1. Na₂Bi₄O₇ (space group P-1, no. 2): r2SCAN+rVV10 crystallographic density D_x 6.89 g/cc, energy relative to competing phases 131 meV/atom, cohesive energy (E_coh) 3.82 eV per atom
2. ordered TlSe₀.₅S₀.₅ (space group Fmmm, no. 69): r2SCAN meta-GGA crystallographic density D_x 7.67 g/cc, energy relative to competing phases 10 meV/atom, cohesive energy (E_coh) 2.76 eV per atom
3. Na₂NbF₇ (space group C2/c, no. 15): r2SCAN meta-GGA crystallographic density D_x 3.47 g/cc, energy relative to competing phases 4 meV/atom, cohesive energy (E_coh) 4.77 eV per atom
4. PrCr2Si2C (space group P4/mmm): r2SCAN meta-GGA crystallographic density D_x 5.89 g/cc, energy relative to competing phases 34 meV/atom, electronic DOS g(E_F) 0.43 per eV per atom
5. Y₂VO₅ (space group C2/c, no. 15): r2SCAN+U crystallographic density D_x 4.57 g/cc, energy relative to competing phases 68 meV/atom
6. zinc-blende GaP (space group F-43m): r2SCAN meta-GGA crystallographic density D_x 4.13 g/cc, energy relative to competing phases -459 meV/atom, cohesive energy (E_coh) 3.64 eV per atom; vs lab value: density = 4.138 g/cm³ (zincblende, 298 K), cohesive energy = 163 kcal/mol
7. Co₅Al₄Ge (space group P4/mmm, no. 123): DFT (PBEsol) crystallographic density D_x 6.95 g/cc, energy relative to competing phases 34 meV/atom, electronic DOS g(E_F) 0.47 per eV per atom
8. La₂RhZn₁₆ (space group R3m, no. 160): r2SCAN meta-GGA crystallographic density D_x 7.69 g/cc, energy relative to competing phases 9 meV/atom, cohesive energy (E_coh) 2.27 eV per atom, electronic DOS g(E_F) 0.42 per eV per atom